Calculated properties

- ordered Sn$_{0.5}$Ge$_{0.5}$O$_2$ in Cmmm: SevenNet-0 (machine-learned potential) E$_f$ -1.64 eV atom⁻¹
- Y$_3$RuSn$_3$Ge$_2$ in P$\bar{6}$2m, uniaxial [1$\bar{1}$00] strain of +0.75%: HSE06 density of states within about 0.2 eV of the Fermi energy 0.403 states/eV per atom, strain energy per atom -0.637 meV atom⁻¹, uniaxial stress (tension positive) -0.763 GPa
- chromium sulfide chloride in Pmmn: evGW@r2SCAN (remark: doubtful) computed band gap 2.58 eV
- AgCu in R-3m, +0.75% uniaxial strain along [0001]: PBEsol average volume per atom 14.3 Å³/atom